optB88-vdW//rev-vdW-DF2 predicts that Hf(NH2)Br2* dissociation into HfBr2* and NH2* on the Hf/N-terminated HfN(100) surface (remark: the same calculation in rev-vdW-DF2 missed its lab check) has a forward activation barrier from the adsorbed reactant of 0.95 eV.

transition-state theory on r2SCAN+rVV10 gives one He atom in amorphous Si44O66 (SiOₓ, x = 1.5) (remark: not checked against measurements; the glass is a bond-switching model; uncertain by an order of magnitude or more; a real film may be far more permeable) a base-10 logarithm of the dilute-gas permeability P in mol/(m s Pa) at 25 °C, median across 5 cells of -16.4, a base-10 logarithm of the dilute-gas permeability P in mol/(m s Pa) at 200 °C, median across 5 cells of -15.2, a base-10 logarithm of the dilute-gas permeability P in mol/(m s Pa) at 400 °C, median across 5 cells of -14.5 and a base-10 logarithm of the dilute-gas permeability P in mol/(m s Pa) at 900 °C, median across 5 cells of -13.9.

r2SCAN on HSE06 geometries gives a pair made of magnesium incorporated on the gallium sublattice and cadmium incorporated on the gallium sublattice in GaN (charge -1, spin 1/2, about Cs symmetry, nucleus: N with 3 Ga at 1.90 to 1.93 Å and 1 Cd at 2.15 Å, 3.49 Å from the atom with the most spin, mean of 2 alike) a quadrupolar coupling constant C_Q for nitrogen-14 of -0.64 MHz and a N↑ − N↓ in the atom's Voronoi cell of 0.068 electrons.

DD-r2SCAN predicts that C on O's site next to a vacancy of O in β-Ga2O3 (C2/m) (on the O site with 3 Ga neighbours at a mean 1.91 Å and the O site with 4 Ga neighbours at a mean 2.01 Å, net spin 0 μB at charge +2 and 1 μB at charge +1, in a metastable form at charge +2) (remark: one charge is never the lowest (negative U); such values missed their lab check) has a spectral width of the emission at T = 0 K (e⁻ capture, initial q = +2) of 0.54 eV.

HSE06 gives an O vacancy with added Cl near the interface of orthorhombic Hf0.5Zr0.5O2(100) on amorphous Al2O3 (in the amorphous Al2O3, 0.0 Å away from interface 1) (remark: one site in one model; a lower structure may be missing; not checked against measurements) a passivation reaction energy (negative if exothermic) exchanging atoms with Cl2 molecules, Fermi level at mid-gap of orthorhombic Hf0.5Zr0.5O2 of -0.13 eV and a passivation reaction energy (negative if exothermic) from HCl, releasing 1/2 H2 (Fermi level at mid-gap of orthorhombic Hf0.5Zr0.5O2) of 0.85 eV.

r2SCAN predicts that a Ga atom (bonded to 4 O; 2.88 Å from the defect) at an O vacancy (charge +2; the missing O was bonded to 2 In and 1 Ga; nearest metals In at 2.2 Å, In at 2.2 Å, Ga at 2.9 Å, In at 3.1 Å and Ga at 3.2 Å) in indium gallium oxide (amorphous, 2 In per 1 Ga) (remark: not checked against measurements; a learned potential made the glass; without the cell's charged background, about 0.2 eV higher per unit of positive charge; with the core hole its sign may differ) has a Ga 1s binding energy shift in the initial-state approximation, relative to the Ga mean in the pristine film of 0.29 eV and an initial-state Ga 1s core-level binding energy shift relative to the same atom in the defect-free structure of 0.18 eV.

r2SCAN gives cleavage fracture on (110) planes in orthorhombic TiSi2 (No. 63) (C49 structure, axes a < c < b, cleaved across a 0.70 Å interplanar gap, both faces Ti-terminated) (remark: r2SCAN probably overstates the clean faces' magnetism) a cohesive stress at a rigid separation of 0.15 Å of 15.2 GPa, a cohesive stress at a rigid separation of 0.3 Å of 24.0 GPa, a cohesive stress at a rigid separation of 0.45 Å of 28.1 GPa, a cohesive stress at a rigid separation of 0.56 Å of 28.9 GPa, a cohesive stress at a rigid separation of 0.6 Å of 28.9 GPa and a cohesive stress at a rigid separation of 0.8 Å of 26.5 GPa.

r2SCAN on HSE06 geometries predicts that a pair made of an interstitial lithium atom and nitrogen incorporated on the oxygen sublattice in alpha-quartz SiO2 (charge -1, spin 1/2, about C1 symmetry, nucleus: Si with 4 O at 1.66 to 1.74 Å, with the most spin) (remark: this charge is never the stable one; the isotropic part lacks core polarization) has an isotropic hyperfine constant a(²⁹Si) of -953 MHz and an anisotropic ²⁹Si hyperfine constant b (A∥ = a + 2b) of -37.9 MHz.

HSE06 ΔSCF on r2SCAN geometries gives the metal atom (of those within 4 Å) whose 1s level changes most at an O vacancy (charge +2) in amorphous mixed oxide of indium, gallium and zinc in the atomic proportions 1:1:2 (remark: not checked against measurements; a learned potential made the glass; without the cell's charged background, about 0.2 eV higher per unit of positive charge; some sites include a lasting rearrangement of the glass) a ΔE_B(Zn 2p) relative to the Zn average in the defect-free film (mean of 22 sites where the atom is Zn) of 0.77 eV, a Zn 2p CLS (min. of 22 Zn sites, site BE minus average Zn BE in the defect-free film) of -0.13 eV, an E_b(Zn 2p, highest of 22 Zn sites) − E_b(Zn 2p, defect-free film mean) of 1.08 eV, a mean Zn 2p core-level binding-energy shift over the 18 sites bonded to 3 O (relative to the Zn mean in the defect-free film) of 0.84 eV and a mean Zn 2p core-level binding-energy shift over the 3 sites bonded to 4 O (relative to the Zn mean in the defect-free film) of 0.49 eV.

HSE06-D3(BJ)//r2SCAN+rVV10 gives the reaction Ge2H6(g) → GeH3* + GeH3* (dissociative adsorption) at the two atoms of one dimer (bare Si and bare Si) on H-precovered Si0.25Ge0.75(001)-(2×1), reaction site excepted, under −3.0% epitaxial strain to match Si (surface supercell of 2.36 nm²) (remark: not checked against measurements; one random arrangement of the alloy) an adsorption energy prior to reaction, negative for binding of -0.75 eV and a ΔE_rxn from the separated reactants to the product of -2.86 eV.

PBEsol ΔSCF on r2SCAN+rVV10 geometries predicts that a C atom (in C13H17HfO; bonded to 3 C and Hf; one of 2 alike) of reacted Hf(MeCp)2Me(OMe) (split into C13H17HfO (on O) and CH3 (on Cu)) on bare Cu2O(111) (coverage 0.81 per nm²) (remark: its lab check passed, but had no case like this; another termination may be more stable; the surface is metastable, as it has a lower form; includes a rearrangement of the slab; other products may be lower; less sure, as electrons probably drifted into a level that the hole pulls down) has a C 1s core ionization energy (relative to the vacuum level of the surface with no adsorbate, calibrated using one experimental peak) of 290.12 eV.

harmonic transition-state theory on RPBE//rev-vdW-DF2 gives the reaction [CH3][N]1[SiH]2[N]([CH3])[C]12[CH3]* → cyclo[C(CH3)(NCH3)N(CH3)SiH]* on Ni(111) (remark: it probably has a faster way to split; only an estimate, as no saddle converged) a log10(k_f/s⁻¹) at 200 °C of -8.7, a log10(k_f/s⁻¹) at 300 °C of -5.5, a log10(k_f/s⁻¹) at 400 °C of -3.3, a log10 k_r (s⁻¹) for the reverse reaction at 300 °C of 12.0 and a log10 of the reactive sticking coefficient at 300 °C of -2.4.

RPBE on rescaled r2SCAN geometries gives hexagonal Re (No. 194) a DOS_bulk(E_F) of 0.775 states/(eV atom).

PBE0-D3(BJ)//ωB97X-D3(BJ) gives the gas-phase ligand exchange MoI4 + SiH2Cl2 → MoHI3 + SiHCl2I (remark: not checked against measurements) a ΔH of reaction at 298 K of 54.4 kJ mol⁻¹.

r2SCAN on HSE06 geometries gives rhodium incorporated on the hafnium sublattice in m-HfO2 (charge +2, spin 3/2, about C1 symmetry, nucleus: O with 1 Rh at 1.90 Å and 2 Hf at 2.13 Å, 1.9 Å from the atom with the most spin) (remark: a lower, rearranged state exists) an e²qQ/h for ¹⁷O of -5.95 MHz and a N↑ − N↓ in the atom's Voronoi cell of 0.126 electrons.

PBEsol gives B-steps, running along a close-packed direction with triangular microfacets, on the (111) surface of cubic Co (No. 225) (no reconstruction, monolayer-high, from the (221) vicinal surface with 7.1 Å wide terraces) (remark: such dipoles came out smaller than the few measured ones) a dipole moment per step-edge period μ_step (positive for a work function decrease) of 0.220 D.

optB88-vdW//rev-vdW-DF2 gives the ligand-loss step in which adsorbed Cu(CF3C(O)CC(CF3)O) sheds its CF3C(O)CC(CF3)O ligand, which stays adsorbed, leaving Cu*, on η2-CuAl(001) terminated by both Al and Cu (axes b < c < a) (remark: the same calculation in rev-vdW-DF2 missed its lab check; an earlier saddle may be higher) a forward activation barrier from the adsorbed reactant of 0.22 eV.

r2SCAN+rVV10 gives Ti adatom on bare WC(0001), W-terminated a nearest-neighbor W distance at the lowest-energy site of 2.66 Å, a h_ad at the global-minimum site (zero at the clean surface's outermost atom) of 2.05 Å, a q_Bader at the most stable adsorption site of 0.73 e and an abs(μ_spin) on the adatom (Hirshfeld, lowest site) of 1.63 Bohr magnetons.

r2SCAN predicts that an In atom (bonded to 6 O; 3.52 Å from the defect) at an O vacancy with one H 2.7 Å away (charge -1; as H on metal; the missing O was bonded to 4 In; the metals nearest to the vacant site are In at 1.9 Å, In at 2.3 Å, In at 2.6 Å, In at 2.7 Å and In at 2.8 Å) in amorphous In-Ga-Zn oxide (In:Ga:Zn = 3:1:1) (remark: not checked against measurements; a learned potential made the glass; it may ionize in a larger cell; metals trap two of the electrons, and in HSE06 such forms are almost never as stable as charge +1; without the cell's charged background, about 0.2 eV higher per unit of positive charge; with the core hole its sign may differ) has an In 1s binding energy shift in the initial-state approximation, relative to the In mean in the pristine film of 0.05 eV and an initial-state In 1s core-level binding energy shift relative to the same atom in the defect-free structure of -0.34 eV.

DD-r2SCAN + one-dimensional multiphonon theory with HSE06 coupling predicts that a pair made of an interstitial hydrogen atom and magnesium incorporated on the silicon sublattice in beta-Si3N4 (No. 176) (spin-polarized, total moment 1 μB at charge state -2 and 0 μB at charge state -3) (remark: one charge is never the lowest (negative U); it has rearranged away from the named sites; the pair isn't bound at some charges; one vibration describes it poorly; from an extrapolated curve; other routes probably dominate; such values missed their lab check badly, and real capture can be far faster) has a direct multiphonon-emission cross section for valence-band hole capture at 300 K, q = -3 of 3.3e-21 cm².

r2SCAN+rVV10 predicts that a vacuum-separated ZrO2 (001) slab containing 6 cation layers and constructed from the monoclinic structure (space group P21/c) (2×1 surface cell, unpassivated surfaces, 2 Ga_Zr and 1 V_O per 54 Å² supercell, dopants in the first (outermost) cation layer) (remark: this method missed its lab check; the doped film is only metastable with the dopants in the middle) has an E_seg(Ga) vs. slab center, negative means segregation is favored of -0.954 eV per Ga.

r2SCAN+rVV10 gives the reaction Si-C + H2S → Si-SH + H-C of one molecule with one Si-C bond in H-free amorphous silicon oxycarbide with 9 at.% C (Si42C10O64 model) (at a representative 1.89 Å Si–C bond, with the attacked Si coordinated by 2 O and 2 C, and the leaving C by 4 Si at 82°, 112° and 120° to that bond) (remark: not checked against measurements; the glass is a bond-switching model) an E(pre-reaction complex) − E(empty glass) − E(free molecule) of -0.42 eV.

HSE06 gives a Si dangling bond (backed by two C and one O) near the interface of SiO2 on 3C-SiC(001) (0.7 Å into the 3C-SiC from interface 1, total charge 0, reaction: Si• + H2 → Si-H + H) (remark: one path at one site in one model; this method missed its lab check) an energy of the reaction-path starting point relative to the neutral dangling bond and H2 at infinite separation of 0.32 eV, a saddle-point energy relative to the neutral dangling bond and H2 at infinite separation of 1.02 eV, an energy change from the isolated neutral dangling bond and gaseous H2 to the final state of 0.96 eV and a reaction energy for infinitely separated reactants and products of 0.76 eV.

PBEsol ΔSCF on r2SCAN+rVV10 geometries predicts that a C atom (in a molecule with no bond to the surface; bonded to O and 3 C; one of 4 alike) of intact adsorbed Hf(OtBu)4 on hydroxylated α-Al2O3(0001), with 15.3 bridging OH per nm² (coverage 0.73 per nm²) (remark: its lab check passed, but had no case like this) has a C 1s core ionization energy (relative to the vacuum level of the surface with no adsorbate, calibrated using one experimental peak) of 291.17 eV.

binary-encounter-Bethe (BEB) theory on G0W0 levels//ωB97X-D3(BJ) predicts that gaseous ReBr3 (name: rhenium tribromide) (remark: not checked against measurements) has a 10 eV total electron ionisation (EI) cross-section of 0.187 Å², a 12 eV total electron ionisation (EI) cross-section of 1.12 Å², a 15 eV total electron ionisation (EI) cross-section of 4.38 Å², a 20 eV total electron ionisation (EI) cross-section of 9.16 Å², a 30 eV total electron ionisation (EI) cross-section of 14.7 Å² and a 50 eV total electron ionisation (EI) cross-section of 18.2 Å².

DD-RSH-CAM gives an interstitial iron atom in wurtzite BeO (remark: a lower state may be missing; the guest may have taken a host atom's site; this method missed its lab check on levels) a ZPL (h⁺ capture at q = +1) of 6.47 eV, an E_rel (h⁺ capture at q = +1) of 1.37 eV, an avg. phonon energy (h⁺ capture at q = +1) of 107 meV, a lower limit on the Huang–Rhys factor for hole capture by a center of charge +1 of 12.8, a classical barrier for nonradiative hole capture in charge state +1 of 4.73 eV and a peak emission energy E_em for hole capture at charge +1 (if radiative) of 5.10 eV.

r2SCAN gives interstitial O near the interface of amorphous HfO2 on amorphous InGa3Zn2O8 (0.0 Å into the amorphous HfO2 from interface 2, bonded to 2 O at charge +2, bonded to 2 Hf + 1 In + 1 Zn at charge -2, Fermi level at the VBM of amorphous InGa3Zn2O8, against O2 molecules) (remark: one site in one model; includes a wider rearrangement of the stack; the defect moves or rebonds away from this site; not converged with the cell's size; not checked against measurements) an E^f (q = -1) of 1.38 eV and an E^f (q = -2) of 2.03 eV.

RPBE predicts that Y in bcc Mo at the Σ = 3 symmetric tilt boundary, GB plane (112), rotation axis [1-10] (Γ = 1/0.73 atoms/nm²) (remark: only its sign in r2SCAN was checked against measurements) has a Rice-Wang change in work of separation per solute atom, solute at its most stable site on either fracture surface (negative if embrittling) of -2.56 eV.

r2SCAN on HSE06 geometries predicts that N on O's site next to S on O's site in wurtzite ZnO (P63mc) (charge 0, spin 1/2, about Cs symmetry, nucleus: Zn with 2 O at 1.95 Å, 1 N at 1.98 Å and 1 S at 2.26 Å, 1.98 Å from the atom with the most spin) has a ⁶⁷Zn electric quadrupole coupling e²qQ/h of 18.5 MHz and a N↑ − N↓ in the atom's Voronoi cell of 0.038 electrons.

RPBE at r2SCAN's lattice predicts that Sn on Ge's site next to interstitial F in zinc-blende SiGe (F-43m) (an ordered alloy, charge -1, C3v symmetry) (remark: may depend on the cell's size and k-points) has a bond length r(F–Si) in the defect centre of 1.885 Å.

CCSD(T)//ωB97X-D3(BJ) predicts that the gas-phase dissociative electron attachment e⁻ + CoCl2(NHMe2) → CoCl(NHMe2)⁻ (as loosely held pieces) + Cl (remark: not checked against measurements) has a reaction threshold energy from thermochemistry at 0 K of 3.94 eV.

CCSD(T)//ωB97X-D3(BJ) predicts that the gas-phase dissociative electron attachment e⁻ + SiMe3(nBu) → SiMe3⁻ + nBu (remark: not checked against measurements) has a reaction threshold energy from thermochemistry at 0 K of 2.92 eV.